1. amorphous (ZnO)₀.₆₄(GeO₂)₀.₃(SnO₂)₀.₀₆: r2SCAN meta-GGA (remark: a learned potential made the glass) zero-frequency dielectric constant 12.9
2. amorphous (B₂O₃)₀.₅₁₂(BaO)₀.₄₂₅(Al₂O₃)₀.₀₆₃: r2SCAN meta-GGA (remark: a learned potential made the glass) zero-frequency dielectric constant 7.98
3. amorphous (TiO₂)₀.₅₁(GeO₂)₀.₄₉: r2SCAN meta-GGA (remark: a learned potential made the glass) zero-frequency dielectric constant 13.1
4. amorphous As₅P₁₅Se₈₀ (at.%): r2SCAN meta-GGA (remark: a learned potential made the glass) zero-frequency dielectric constant 10.1
5. amorphous Ga₂₆Ge₁₂Se₆₂ (at.%): r2SCAN meta-GGA (remark: a learned potential made the glass) zero-frequency dielectric constant 10.4
6. amorphous P₅Se₅₅S₄₀ (at.%): r2SCAN meta-GGA (remark: a learned potential made the glass) zero-frequency dielectric constant 6.93
7. amorphous Si₀.₆₇Zr₀.₁₇Y₀.₁₆O₁.₁₀₄N₀.₅₄₄: r2SCAN meta-GGA (remark: a learned potential made the glass) zero-frequency dielectric constant 10.5
8. amorphous Si₀.₉₅Y₀.₀₅O₀.₅₇₃N₀.₉₃₅: r2SCAN meta-GGA (remark: a learned potential made the glass) zero-frequency dielectric constant 7.59
9. amorphous Ge₁₆As₅Sb₂₀Se₅₉ (at.%): r2SCAN meta-GGA (remark: a learned potential made the glass) zero-frequency dielectric constant 14.6
10. amorphous Al51Sc35Lu14 oxide: r2SCAN meta-GGA (remark: a learned potential made the glass) zero-frequency dielectric constant 12.6
11. amorphous (ZnO)₀.₆₄(WO₃)₀.₂(SiO₂)₀.₁₆: r2SCAN meta-GGA (remark: a learned potential made the glass) zero-frequency dielectric constant 10.7
12. amorphous (SiO₂)₀.₇₇₃(La₂O₃)₀.₂₂₇: r2SCAN meta-GGA (remark: a learned potential made the glass) zero-frequency dielectric constant 10.7